Relaxed structures from a DFT study of N on O's site near the interface of amorphous HfO2 on amorphous InGaZn4O7

They can include metastable forms and reference structures, such as a clean host or a free molecule. Learned potentials proposed many of the starting structures, and made any amorphous part.

A periodic cell (Ga22Hf80In22NO313Zn88, charge -1), relaxed in HSE06:
526
Lattice="11 11 0 -11 11 0 0 0 26.5684" pbc="T T T"
O 4.404 8.588 0.008
O -6.612 8.651 0.128
O -0.015 6.982 0.534
O -0.056 18.072 0.545
O 2.96 6.435 0.578
In 2.396 13.634 0.562
O 2.953 17.506 0.612
O -4.186 8.985 0.838
O 6.785 8.987 0.849
O -1.225 9.283 0.773
In 1.547 2.434 0.86
O -1.285 20.476 0.903
Zn -3.654 7.07 1.073
O 1.836 10.02 1.114
Zn 0.05 10.931 1.141
Zn -3.656 18.104 1.099
Zn 0.171 21.759 1.086
Zn 2.802 8.372 1.224
O -4.865 5.506 1.293
Zn 5.907 12.695 1.296
O 1.524 15.369 1.303
O -4.855 16.57 1.306
O 1.347 4.407 1.407
Zn -8.151 8.386 1.41
In -2.844 10.46 1.526
O 5.077 10.935 1.471
Zn -5.774 12.853 1.471
In 7.996 10.493 1.569
O -5.907 10.969 1.565
O -9.162 9.952 1.655
Zn 4.361 5.983 1.912
Zn 4.425 17.094 1.947
O -0.1 1.551 2.04
Zn 3.241 10.993 2.143
Zn -0.821 7.826 2.154
Zn -0.81 18.876 2.194
Zn -5.394 9.086 2.426
Zn 5.522 9.174 2.447
Zn -7.711 10.994 2.389
N -1.299 11.651 2.379
O 7.83 12.369 2.354
O 2.5 12.807 2.463
O -8.306 12.878 2.515
O 5.374 14.126 2.455
O -5.785 14.351 2.587
O -2.124 4.047 2.675
Zn -4.111 4.296 2.66
O -2.572 7.101 2.732
O 4.164 7.869 2.675
O -2.233 14.976 2.722
Zn -4.166 15.375 2.69
Ga -1.677 2.303 2.788
O -2.555 18.181 2.771
O -6.776 7.86 2.859
Zn 1.421 5.146 3.143
Zn 1.537 16.151 3.066
Ga -2.053 13.201 3.159
O -3.859 9.785 3.442
O 7.04 9.893 3.54
O 3.378 5.534 3.604
O 3.521 16.434 3.572
O 0.194 17.489 3.597
Zn 1.008 1.833 3.734
O 0.101 6.41 3.698
In 3.783 14.207 3.719
Zn 0.961 12.933 3.755
O -0.727 8.984 3.881
O 3.985 10.532 3.947
O -3.714 12.703 3.891
In -7.332 14.362 3.908
O -0.734 20.126 3.921
In -1.967 5.606 4.121
In -1.979 16.634 4.115
O -6.897 10.81 4.208
Zn -2.735 8.515 4.321
Zn -1.071 10.915 4.268
Zn -4.914 11.193 4.283
O 1.623 3.572 4.407
Ga 3.672 7.223 4.389
Zn 8.218 8.628 4.436
Zn 5.784 11.206 4.354
O 1.814 14.596 4.372
O -1.018 1.836 4.521
O -3.959 4.822 4.569
O 2.187 8.37 4.605
O -0.803 13.088 4.605
O -3.957 15.887 4.631
Ga 3.632 18.052 4.613
O 2.245 19.413 4.589
Zn 10.178 10.901 4.727
Ga 0.466 18.936 4.742
Ga 0.42 7.868 4.79
O 5.027 13.077 5.015
O -9.691 11.296 5.111
O 1.374 11.36 5.067
Zn -4.343 14.063 5.115
Ga -8.18 10.068 5.237
Ga 2.746 10.071 5.179
O 5.08 7.515 5.487
O -6.216 13.822 5.517
Zn 6.402 14.332 5.542
O -5.902 7.439 5.648
O -2.742 7.118 5.651
O -2.737 18.147 5.686
O -0.869 16.018 5.821
Zn 0.995 4.667 5.943
O -1.009 4.905 5.889
Zn 1.129 15.723 5.857
Zn -4.496 6.135 6.018
O -2.015 10.508 5.962
Zn -4.553 17.184 5.979
Zn -1.407 3.001 6.134
O 8.912 10.393 6.101
Zn -1.306 14.129 6.2
O 2.47 17.126 6.211
O -4.936 10.941 6.314
O 6.038 10.878 6.332
O 2.25 5.998 6.499
O 0.132 18.936 6.547
O 0.041 7.904 6.576
Ga 1.185 12.368 6.614
Ga 1.22 1.326 6.676
Zn -5.59 9.032 6.73
Zn 5.364 9.005 6.697
Zn -6.298 12.357 6.7
Zn 4.669 12.291 6.759
O 7.789 13.397 6.755
O -3.112 13.46 6.767
O -7.652 9.472 6.929
O 3.404 9.627 6.859
Ga -3.226 11.537 6.866
Ga 7.703 11.487 6.94
O 0.599 14.071 6.946
O 5.407 15.537 6.898
O 0.481 2.959 6.957
Zn -0.808 9.618 7.247
In -1.55 6.556 7.321
In -1.465 17.546 7.313
Zn -0.792 20.556 7.344
O -8.105 12.084 7.397
O 2.855 12.186 7.422
O -5.413 16.206 7.494
Zn 3.749 16.326 7.499
Zn 3.699 5.359 7.597
Zn 2.025 18.671 7.564
O 0.127 0.282 7.727
Zn 1.809 7.505 7.716
O 0.11 11.347 7.696
O -3.322 5.509 8.043
O -2.93 16.313 8.237
O 6.335 8.294 8.266
O -4.643 8.368 8.336
In -4.219 14.604 8.294
Ga 2.693 10.473 8.444
Ga -8.293 10.461 8.499
O 5.271 13.03 8.489
O -5.702 13.098 8.471
In 6.597 14.677 8.461
Zn 0.693 3.916 8.736
O -0.268 5.621 8.737
O -1.601 8.453 8.69
O 7.694 11.206 8.744
O -3.269 11.278 8.684
Zn 0.731 14.954 8.742
O -0.098 16.706 8.734
O -1.595 19.401 8.727
O 1.446 9.128 8.779
O 3.539 17.903 8.819
O 2.701 15.179 8.926
O 1.497 20.093 8.873
O 2.641 4.147 8.977
O 3.388 6.951 8.992
Zn -7.608 13.374 9.213
Zn 3.346 13.354 9.198
Zn 4.633 8.355 9.402
Ga 0.292 11.954 9.427
In -4.34 17.338 9.385
Ga 0.286 0.941 9.452
Zn -6.343 8.367 9.478
In -4.221 6.494 9.612
O -6.756 10.276 9.613
O 4.218 10.255 9.585
Zn 5.77 11.527 9.588
Zn -5.211 11.583 9.557
O -0.271 2.613 9.818
In 7.673 9.273 9.786
In -3.274 9.382 9.758
O -8.915 11.797 9.824
O 2.083 11.763 9.834
O -0.224 13.635 9.803
O 5.409 15.927 10.069
In -0.076 8.976 10.233
O -5.659 15.982 10.314
In -0.095 19.957 10.253
O -0.858 10.927 10.374
O 10.147 10.906 10.399
Zn 8.265 12.316 10.441
Zn -2.7 12.367 10.413
O -3.61 14.114 10.376
O 7.384 14.104 10.421
Ga -0.742 16.963 10.417
In 3.326 5.518 10.538
Ga -0.688 5.948 10.474
In 3.361 16.549 10.462
O 6.092 7.937 10.737
O -4.854 8.046 10.843
O -2.576 17.169 10.848
O -2.537 6.137 10.883
O 0.529 7.187 11.053
O -4.06 11.014 11.051
O 6.897 10.976 11.089
O -6.898 13.089 11.06
O 4.08 13.114 11.054
O 0.442 18.19 11.142
Zn -5.397 14.352 11.366
Zn 5.586 14.354 11.39
O -2.037 8.899 11.454
In -7.623 11.019 11.538
In 3.368 10.981 11.528
O -2.084 19.905 11.477
Zn -2.55 4.278 11.618
Zn -2.588 15.321 11.568
O -0.553 4.58 11.719
O -0.564 15.592 11.674
Zn -0.217 2.641 11.771
Zn -0.233 13.666 11.76
O 3.717 18.13 11.843
O 1.624 9.84 11.94
O -9.368 9.898 11.971
O 2.297 4.613 12.143
O 2.372 15.678 12.124
Zn 2.033 19.029 12.131
O 3.705 6.922 12.166
Zn 2.051 7.986 12.179
Zn -1.542 10.64 12.228
Zn 9.442 10.627 12.246
O -1.893 12.616 12.293
O 9.096 12.61 12.296
Ga 5.229 7.927 12.415
Zn -8.222 13.688 12.429
Zn 2.745 13.704 12.373
Zn -2.686 7.426 12.52
Ga -5.811 8.007 12.526
Zn -2.671 18.367 12.49
O 4.739 9.691 12.557
O -6.236 9.798 12.609
Zn -4.574 10.825 12.914
Zn 6.366 10.79 12.942
O 1.032 1.874 12.993
O 1.036 12.861 12.958
Zn 0.547 16.514 13.03
Zn 0.591 5.443 13.097
O -5.84 14.995 13.222
O 5.152 15.027 13.201
O -4.459 7.064 13.391
O 6.545 7.08 13.399
O -2.81 4.119 13.548
O 3.786 11.901 13.464
O -7.268 11.981 13.479
O -2.804 15.133 13.52
Zn 3.521 5.136 13.647
Zn -9.927 10.893 13.702
Zn 1.062 10.878 13.677
O 1.372 7.142 13.784
O -4.432 12.63 13.79
O 6.551 12.631 13.793
Ga -2.713 13.308 13.844
Zn 3.464 16.02 13.756
O 1.438 18.156 13.758
Zn -4.494 5.127 13.943
O -1.479 6.697 13.894
O -0.793 9.997 13.88
Ga 8.275 13.289 13.851
Zn -4.49 16.129 13.927
O -1.431 17.685 13.868
O -0.784 20.996 13.892
Zn -0.264 8.141 14.343
O -3.814 9.615 14.281
O 7.161 9.632 14.317
Zn -0.236 19.142 14.314
O 2.956 14.151 14.39
O 2.966 3.222 14.45
Zn 4.088 10.244 14.612
Zn -6.902 10.294 14.608
O -0.067 15.292 14.61
O -0.072 4.291 14.657
O -6.481 8.206 14.709
Hf 4.818 13.224 14.703
Hf -6.171 13.266 14.685
O 4.51 8.259 14.852
O 2.172 9.742 14.899
O -8.789 9.764 14.927
Hf 1.137 2.71 14.99
Hf 1.115 13.7 14.973
O -1.698 12.564 15.188
O 9.301 12.556 15.186
Hf -1.733 5.285 15.341
Hf -1.721 16.277 15.322
Hf 2.569 7.733 15.423
Hf 8.755 10.344 15.391
Hf -2.25 10.364 15.378
Hf 2.594 18.733 15.407
O 3.109 5.781 15.457
Hf -4.482 7.876 15.505
Hf 6.507 7.882 15.511
O 3.071 16.761 15.514
O -3.751 5.918 15.597
O -10.032 11.883 15.625
O 0.96 11.873 15.598
O -3.734 16.925 15.582
O -6.207 11.708 16.032
O 4.785 11.698 16.044
O -2.539 8.377 16.124
O -5.886 14.782 16.074
O 5.061 14.768 16.081
O 0.652 18.97 16.138
O -2.511 19.365 16.107
O -2.824 3.795 16.238
O 0.634 7.964 16.173
O -2.815 14.79 16.23
O -0.756 10.008 16.622
O -3.453 11.485 16.572
O 7.558 11.473 16.582
O -0.743 21.017 16.649
O 1.818 3.328 16.823
O 1.821 14.318 16.789
Hf -9.685 10.276 16.869
Hf 1.299 10.272 16.853
O -5.612 6.569 17.028
O 5.411 6.572 17.026
O -5.123 9.115 17.002
Hf 3.385 4.635 17.119
O -1.203 6.049 17.126
O 5.917 9.108 17.051
O -1.18 17.031 17.109
O -8.086 8.742 17.2
O 2.878 8.771 17.207
Hf -2.277 13.104 17.241
Hf 8.74 13.1 17.209
Hf 3.37 15.632 17.206
Hf -4.421 4.726 17.377
Hf -4.403 15.75 17.365
Hf -0.922 8.056 17.472
Hf -0.893 19.036 17.45
Hf -5.144 11.087 17.675
Hf 5.852 11.072 17.685
O -0.759 3.527 18.055
O -9.068 11.694 18.101
O 1.958 11.681 18.065
O -0.754 14.514 18.066
Hf -6.498 7.936 18.183
Hf 4.479 7.945 18.161
O -0.872 1.047 18.315
O 2.97 6.226 18.317
O -0.856 12.033 18.281
O 7.229 13.837 18.317
O -3.729 13.919 18.37
O 3.01 17.233 18.427
Hf 0.902 2.307 18.504
Hf 0.91 13.276 18.476
O -6.111 15.292 18.502
O 4.893 15.264 18.551
O 0.372 20.345 18.636
O 0.315 9.403 18.652
O -3.326 5.811 18.752
O -3.294 16.861 18.767
O -2.224 19.657 18.923
O -2.251 8.683 18.953
O -6.262 9.891 18.971
O 4.698 9.885 18.965
O -3.498 11.33 19.041
O 7.466 11.252 19.046
O 2.316 3.792 19.21
Hf -1.449 5.114 19.183
O -5.912 12.497 19.201
O 5.077 12.477 19.24
O 2.332 14.783 19.174
Hf -1.411 16.105 19.195
O 0.265 6.84 19.316
O 0.286 17.79 19.335
Hf -1.64 10.636 19.597
Hf 9.339 10.607 19.575
O 5.611 7.41 19.811
O -5.375 7.449 19.867
Hf 1.835 5.68 20.055
Hf -6.805 14.228 20.062
Hf 4.166 14.206 20.13
Hf 1.839 16.629 20.141
Hf -3.344 18.617 20.227
Hf -3.341 7.697 20.322
Hf 7.19 12.981 20.294
O -2.36 3.62 20.367
Hf 1.053 8.782 20.373
Hf -3.764 13.014 20.366
O -2.31 14.645 20.442
Hf 1.062 19.75 20.388
O 0.609 1.99 20.508
O 0.648 12.911 20.455
O 2.723 7.561 20.636
O -8.594 10.276 20.622
O 2.389 10.303 20.646
Hf -6.638 10.983 20.562
Hf 4.348 10.95 20.578
O -0.069 4.667 20.721
O -0.026 15.632 20.723
O 2.692 18.506 20.788
O 8.956 12.12 20.863
O -1.984 12.16 20.874
O -2.008 17.382 20.937
O -2.043 6.389 20.966
O -0.136 21.322 21.035
O -0.136 10.331 21.077
O -5.107 14.443 21.097
O 5.903 14.413 21.104
O 3.548 4.98 21.175
O -7.685 12.668 21.155
O -2.669 9.545 21.319
O 8.355 9.502 21.288
O 3.359 12.638 21.266
O 3.441 15.808 21.314
O -4.847 11.536 21.448
O 6.164 11.512 21.438
Hf -0.997 2.739 21.55
Hf 4.683 7.355 21.647
Hf -0.869 13.753 21.556
Hf -6.31 7.407 21.719
Hf -9.438 11.722 21.826
O 4.764 9.413 21.867
O -6.251 9.462 21.884
Hf 1.558 11.725 21.905
O -0.035 7.977 22.05
O -0.028 18.925 22.047
O 6.734 7.912 22.105
O -4.276 7.984 22.188
O 1.397 5.916 22.292
O 1.351 16.824 22.389
Hf -0.765 5.889 22.469
Hf -0.84 16.899 22.509
O -5.268 5.899 22.649
Hf 6.688 9.97 22.609
O 5.675 5.876 22.659
Hf -4.372 10.034 22.706
O -3.272 13.483 22.724
O 7.833 13.554 22.719
O 1.422 13.998 22.72
O 1.68 3.168 22.928
Hf -1.084 9.892 22.91
Hf -1.054 20.829 22.869
O -0.18 1.135 22.959
O -9.545 9.704 23.026
O -0.234 12.072 22.999
Hf -4.505 15.057 22.983
Hf 6.466 15.067 22.972
Hf 2.896 4.604 23.084
O 1.529 9.744 23.101
O -0.72 3.936 23.179
O -0.815 14.942 23.214
Hf 2.682 15.393 23.223
O 3.57 7.37 23.354
O -7.383 7.506 23.414
Hf 1.545 7.717 23.439
O -2.787 16.478 23.433
Hf 1.573 18.642 23.443
O -2.775 5.424 23.512
O 4.54 14.432 23.523
O 8.297 10.838 23.584
O -2.731 10.869 23.631
O -6.422 14.446 23.596
O -8.592 11.915 23.733
O -2.123 19.211 23.749
O -2.135 8.248 23.796
O 2.36 11.927 23.848
Hf -3.882 7.086 24.122
Hf -3.894 18.081 24.079
O 5.726 11.636 24.202
O -5.283 11.615 24.306
O -0.009 6.698 24.427
O 6.145 8.935 24.438
Hf 0.466 2.478 24.501
O -4.91 8.921 24.523
Hf 0.382 13.445 24.549
O -0.05 17.734 24.474
Hf 7.741 12.502 24.585
Hf 4.076 12.751 24.625
Hf -3.299 12.506 24.684
O 2.48 5.636 24.782
O -0.261 9.744 24.843
Hf -6.996 12.846 24.802
O 2.425 16.793 24.76
O -0.297 20.72 24.813
Zn -1.938 4.156 24.876
Zn -1.944 15.172 24.937
Hf -9.205 10.417 24.98
O 6.933 14.461 25.005
O -3.864 14.575 25.005
O -1.525 2.149 25.134
O 2.343 14.187 25.095
O 5.616 6.122 25.238
Hf 1.786 10.406 25.171
O -1.515 13.082 25.2
O -5.424 6.129 25.261
O 2.096 8.367 25.3
O 2.077 19.424 25.296
Hf 3.904 7.106 25.402
O 2.313 2.89 25.538
Hf -7.086 7.212 25.451
Hf -1.144 19.083 25.647
O -0.081 4.115 25.693
Hf -1.118 8.051 25.662
O 3.695 11 25.718
O -0.1 15.192 25.673
O -7.373 11.03 25.775
O -2.79 6.946 25.903
O -2.816 18.005 25.899
Hf 5.559 10.153 26.019
O 0.796 0.865 26.058
Hf -5.43 10.215 26.091
O 0.975 12.118 26.184
Hf 1.111 5.562 26.343
Zn -5.126 15.412 26.271
Zn 5.741 15.381 26.262
Hf 1.084 16.637 26.33
O -3.758 11.489 26.448
O 7.139 11.551 26.384
O 4.53 13.633 26.443
O -6.068 13.693 26.354
